the Cl-loss channel forming InCl2(AsH3)⁻ in DEA to gaseous InCl3(AsH3) was studied in ωB97M-V//ωB97X-D3(BJ) (remark: not checked against measurements), where its thermochemical threshold E_th(0 K) equals 0.76 eV.

Interstitial H next to interstitial H in HfO2 (Pca21) (charge +1, spin 1/2, about C1 symmetry, nucleus: Hf with 7 O at 2.05 to 2.22 Å, 4.63 Å from the atom with the most spin) was studied in r²SCAN on HSE06 geometries (remark: hardly checked against measurements for such a metal; this charge is never the stable one; the electron may be partly the host's own; the orbital term is left out, and may be large; the isotropic part lacks core polarization), where its isotropic hyperfine coupling constant of ¹⁷⁷Hf equals 33.3 MHz and its ¹⁷⁷Hf anisotropic hyperfine parameter b (A∥ = a + 2b) equals 0.86 MHz.

Within transition-state theory on r²SCAN+rVV10, one HF molecule in a-SiC:H (42 at.% H, Si40C44H60) (passing through one cell's bottleneck ring (9 Si, 9 C), centered 1.58 Å from the nearest glass atom before insertion, nearest contact H···H = 1.51 Å) (remark: not checked against measurements; the glass is a bond-switching model; uncertain by an order of magnitude or more; a real film may be far more permeable) is found to have a decadic logarithm of the gas permeability coefficient in mol·m⁻¹·s⁻¹·Pa⁻¹ for that cell at infinite dilution and 200 °C of -22.9 and a decadic logarithm of the gas permeability coefficient in mol·m⁻¹·s⁻¹·Pa⁻¹ for that cell at infinite dilution and 400 °C of -20.6.

Within scalar-relativistic PBE0, the isolated neutral H–Bi diatomic system (lowest electronic state found, head-on collision, vs. center-of-mass energy) (remark: not checked against measurements) is found to have a r_min(E = 300 eV) of 0.3904 Å, a r_min(E = 1000 eV) of 0.2321 Å and a r_min(E = 3000 eV) of 0.1349 Å.